## Ti(C₂H₄)F₃ adsorbed on Al-terminated γ-TiAl(110)
rev-vdW-DF2 results
shortest Ti_ads–Ti_surf distance: 2.66 angstrom
nearest-neighbour Ti_ads–Al_surf distance: 2.71 angstrom
nearest-neighbour C_ads–Al_surf distance: 2.07 angstrom
nearest-neighbour F_ads–Al_surf distance: 1.85 angstrom
d_Ti–C of the adsorbed species: 2.34 angstrom
C-C bond length of the adsorbed species: 1.54 angstrom

## Ti(CH3C(CH2)CH3)(N(CH3)2)2Cl adsorbed on Al-terminated Al3Ti(110)
rev-vdW-DF2 results
shortest Ti_ads–Ti_surf distance: 2.79 angstrom
nearest-neighbour Ti_ads–Al_surf distance: 2.79 angstrom
nearest-neighbour C_ads–Al_surf distance: 2.09 angstrom
nearest-neighbour N_ads–Al_surf distance: 1.96 angstrom
nearest-neighbour Cl_ads–Al_surf distance: 2.44 angstrom
d_Ti–C of the adsorbed species: 2.23 angstrom